First-principles data

When C₉H₇IN₂O (P-1, triclinic) is calculated with r2SCAN+rVV10, the splitting of the top two valence bands is 0.00 eV.

We ran r2SCAN+rVV10 on Pb₂Sb₂S₅ (Pnma, orthorhombic) and found that its splitting of the top two valence bands is 0.00 eV.

We ran r2SCAN+rVV10 on Cs2HgSnCl6 (Fm-3m) and found that its splitting of the top two valence bands is 2.04 eV.

We ran r²SCAN on RbGa(SeO₃)(SeO₄) (R-3m, rhombohedral) and found that its splitting of the top two valence bands is 0.01 eV.

We ran r2SCAN+rVV10 on ordered CuGaTe₁.₅Se₀.₅ (C2, monoclinic) and found that its splitting of the top two valence bands is 0.01 eV.

We ran r²SCAN on Na2BePH (P21/m) and found that its splitting of the top two valence bands is 0.24 eV.

We ran r2SCAN+rVV10 on C₄H₁₄MoN₂S₄ (P-1, triclinic) and found that its splitting of the top two valence bands is 0.02 eV.

We ran r²SCAN on MgCd2ZnO4 (Imma) and found that its splitting of the top two valence bands is 0.00 eV.

When BaAg₂TiF₈ (P2/m, monoclinic) is calculated with r²SCAN, the splitting of the top two valence bands is 0.31 eV.

When K₂Na₃SiP₃ (Pnma, orthorhombic) is calculated with r2SCAN+rVV10, the splitting of the top two valence bands is 0.00 eV.

We ran r²SCAN on La₃O₄At (P4/mmm, tetragonal) and found that its splitting of the top two valence bands is 0.02 eV.

We ran r²SCAN on KRa₂BiO₅ (Immm, orthorhombic) and found that its splitting of the top two valence bands is 0.07 eV.